1. c-boron nitride, native B interstitial, spin magnetic moments of 0 and 1 μB in charge states +1 and 0, respectively, metastable in charge state +1: HISS (remark: this method missed its lab check) ε(0/+1) − Ev 3.25 eV, Ec − ε(0/+1) 3.40 eV
2. monoclinic Al₇BN₈ (Cm), Pd at an interstitial site, ordered alloy: hybrid DFT (HSE06) (remark: a lower state may be missing; less sure for a partly filled d or f shell; the host's gap may be too narrow; this method missed its lab check) ε(+1/+2) − Ev 0.71 eV, Ec − ε(+1/+2) 4.34 eV, ε(0/+1) − Ev 1.49 eV, Ec − ε(0/+1) 3.56 eV
3. Sc adatom defect in free-standing monolayer MoTe₂ (2H phase): r2SCAN+rVV10+SOC (remark: such values missed their lab check) ε(+1/+2) − Ev -0.20 eV, Ec − ε(+1/+2) 1.24 eV, ε(+2/+1) vs. vacuum -5.14 eV
4. tetragonal AlGaSb₂ (P4̄m2), Mo at an interstitial site, ordered alloy: G0W0 from r2SCAN + r2SCAN+rVV10 relaxation energies (remark: a lower state may be missing; spin-orbit coupling matters here, and is left out; less sure for a partly filled d or f shell; not converged with the cell's size; not checked against measurements) ε(0/+1) − Ev 0.52 eV
5. tetragonal hafnium silicate (I4₁/amd), Si antisite on the Hf site, total magnetic moment 1 μB for q = +1 and 0 μB for q = 0: DFT (r2SCAN) (remark: the same atoms are lower as another defect; this method missed its lab check) ε(0/+1) − Ev 0.08 eV, Ec − ε(0/+1) 5.92 eV
6. quartz (silica) (P3₂21), O-P pair (Oᵢ–P(Si)), spin magnetic moments of 0 and 1 μB in charge states +1 and 0, respectively, metastable in charge state 0: hybrid DFT (HSE06) ε(0/+1) − Ev 2.79 eV, Ec − ε(0/+1) 5.03 eV
7. zircon (ZrSiO₄), F-Al pair (F(O)–Al(Si)), lowest-energy configuration for each charge state: DD-r2SCAN (remark: not checked against measurements) ε(0/+1) − Ev 0.91 eV, dε(+1/0)/dP, referenced to the VBM -6 meV/GPa, pressure derivative of the (+1/0) level depth below the conduction-band minimum 33 meV/GPa
8. Co atom inserted into amorphous La₂O₃, energetically preferred site of each cell, arithmetic mean over cells: PBEsol on r2SCAN geometries (remark: not checked against measurements; a learned potential made the glass; this method may prefer other sites; charge or spin leaves the guest in some cells) ε(+2/+3) − Ev 0.53 eV
9. triclinic Ge₄SeS₃ (P1̄), substitutional Rh impurity at the Ge site, ordered alloy, Wyckoff position 2i with 2 S and 1 Se neighbors at an average distance of 2.48 Å: hybrid DFT (HSE06) (remark: less sure for a partly filled d or f shell; a charge may not be stable) ε(-3/-2) − Ev 1.29 eV, Ec − ε(-3/-2) 0.35 eV
10. diamond cubic silicon, Cr-Au pair (Crᵢ–Au(Si)), lowest-energy configuration for each charge state: DFT (r2SCAN) (remark: one charge would lose its carrier to a band) ε(-1/0) − Ev 0.84 eV, dε(0/-1)/dP, referenced to the VBM 2 meV/GPa, pressure derivative of the (0/-1) level depth below the conduction-band minimum -20 meV/GPa
11. monoclinic HfO2 (P21/c), vacancy of O next to interstitial H, on the O site with 4 Hf neighbours at a mean 2.20 Å, net spin 1 μB at charge 0 and 0 μB at charge -1, in a metastable form at charge 0: HISS (remark: one charge is never the lowest (negative U); this method missed its lab check) ε(-1/0) − Ev 5.49 eV, Ec − ε(-1/0) 1.08 eV
12. cubic Zn₇MgSe₈ (F4̄3m), substitutional Pt impurity at the Zn site, ordered-alloy cell, site 4b, Se coordination number 4, mean interatomic distance to these Se atoms 2.47 Å: DD-RSH-CAM (remark: spin-orbit coupling matters here, and is left out; less sure for a partly filled d or f shell; a charge may not be stable) ε(-2/-1) − Ev 3.02 eV, Ec − ε(-2/-1) 0.18 eV
13. CuAu-I ordered GaInAs₂, substitutional Ir impurity at the Ga site, ordered alloy, ground-state structure in each charge state: DFT (r2SCAN) (remark: not checked against measurements) ε(+1/+2) − Ev 0.06 eV, dε(+2/+1)/dP, referenced to the VBM -18 meV/GPa, pressure derivative of the (+2/+1) level depth below the conduction-band minimum 114 meV/GPa
14. sphalerite (zinc sulfide), Cl-Ag pair (Cl(S)–Ag(Zn)), lowest-energy configuration for each charge state: DD-r2SCAN (remark: not checked against measurements) ε(0/+1) − Ev 0.38 eV, dε(+1/0)/dP, referenced to the VBM -9 meV/GPa, pressure derivative of the (+1/0) level depth below the conduction-band minimum 70 meV/GPa
15. Re adatom defect in free-standing monolayer WSe₂ (2H phase): rev-vdW-DF2 (remark: the same atoms are lower as another defect; such values missed their lab check) ε(0/+1) − Ev 0.25 eV, Ec − ε(0/+1) 1.35 eV, ε(+1/0) vs. vacuum -5.07 eV, ε(-1/0) − Ev 0.98 eV, Ec − ε(-1/0) 0.62 eV, ε(0/-1) vs. vacuum -4.33 eV
16. an extra Au atom in fluorosilicate glass (SiOF) with 7% F, mean over cells' lowest sites: r2SCAN+rVV10 on r2SCAN geometries (remark: not checked against measurements; the glass is a bond-switching model; charge or spin leaves the guest in some cells; an electronic state is unsure; inside a band) ε(+2/+3) − Ev -1.68 eV